First-principles data

Formula; System; Functional; Remark; Optical dielectric constant along the a axis; ε^∞_bb; Optical permittivity ε∞ along c
rutile-type TiO2 with 1 substitutional Sc on the Ti sublattice and 1 interstitial Li per 16-formula-unit cell; energetically most favorable arrangement found, stress-free (P1), referred to the ideal rutile cell with a ≤ b; DFT-PBEsol; "the same calculation in PBEsol on the r2SCAN+rVV10 structure missed its lab check; the rutile cell can't hold a distortion that may lower it"; 6.76; 6.79; 8.13
NaCl-type MgO supercell (16 f.u.) with 1 Ge substituting for Mg and 1 Mg vacancy; minimum-energy configuration among those sampled, fully optimized, I4/mmm symmetry, a ≤ b ≤ c in pseudocubic notation; PBEsol on r2SCAN+rVV10 geometries; this method missed its lab check; 3.22; 3.22; 3.19
8-formula-unit SrTiO3 perovskite supercell with 6 Ca substituted for Sr and 6 Zr for Ti; SG P1, 1 SQS cell, unstressed, pc axes a ≤ b ≤ c; DFT (LDA); the same calculation in PBEsol on the r2SCAN+rVV10 structure missed its lab check; 4.93; 4.99; 4.90
anatase TiO2 supercell of 16 formula units with 1 Ti replaced by La and 1 Li added interstitially; most favorable arrangement found, P1 symmetry, no external stress, a ≤ b in the ideal anatase frame; DFT (LDA); the same calculation in PBEsol on the r2SCAN+rVV10 structure missed its lab check; 6.40; 6.37; 5.84
8-formula-unit SrTiO3 perovskite supercell with 6 Nd substituted for Sr and 6 Al for Ti; one quasi-random cell, stress-free, space group Amm2, pseudocubic axes a ≤ b ≤ c; DFT (LDA); the same calculation in PBEsol on the r2SCAN+rVV10 structure missed its lab check; 4.89; 4.88; 4.88
rutile TiO2 with 4 Ti replaced by P, plus 1 Ti vacancy, per 16 formula units; energetically most favorable arrangement found, stress-free (P1), referred to the ideal rutile cell with a ≤ b; DFT-PBEsol; "the same calculation in PBEsol on the r2SCAN+rVV10 structure missed its lab check; the rutile cell can't hold a distortion that may lower it"; 4.89; 4.95; 5.56
8-formula-unit SrTiO3 perovskite supercell with 4 Ca substituted for Sr and 4 Hf for Ti; SG P1, 1 SQS cell, unstressed, pc axes a ≤ b ≤ c; DFT-PBEsol; the same calculation in PBEsol on the r2SCAN+rVV10 structure missed its lab check; 5.15; 5.09; 5.09
Hf-doped Sr4Ti3O10 (Ruddlesden-Popper phase, 2 Ti replaced per 2 formula units); lowest-energy arrangement among those sampled, no residual stress, space group P21/c, a ≤ b on the ideal Ruddlesden-Popper lattice; DFT (LDA); "the same calculation in PBEsol on the r2SCAN+rVV10 structure missed its lab check; the Ruddlesden-Popper cell can't hold tilts that may lower it"; 5.19; 5.19; 5.08
perovskite PbTiO3; (110) film at -2% biaxial strain, space group Pm, pseudocubic axes a ≤ b; PBEsol on r2SCAN+rVV10 geometries; this method missed its lab check; 7.63; 7.17; 7.61
perovskite CaTiO3:Bi,Na (1 Bi_Ca + 1 Na_Ca per 8 f.u.); most stable of the arrangements considered, mechanically free, symmetry Pm, pseudocubic a, b, c from shortest to longest; PBEsol on r2SCAN+rVV10 geometries; this method missed its lab check; 6.51; 6.46; 6.37
anatase polymorph of TiO2 with substitution of 1 Ti by Sc and 1 O by Cl in every 16 formula units; most stable configuration found, fully relaxed, Pm symmetry, ideal anatase axes, a ≤ b; DFT-PBEsol; the same calculation in PBEsol on the r2SCAN+rVV10 structure missed its lab check; 6.61; 6.51; 6.14
Ca-alloyed rock-salt BaO containing 2 Ca in place of Ba per 16 formula units; one quasi-random cell, stress-free, space group Fmm2, pseudocubic axes a ≤ b ≤ c; DFT (LDA); the same calculation in PBEsol on the r2SCAN+rVV10 structure missed its lab check; 4.33; 4.33; 4.28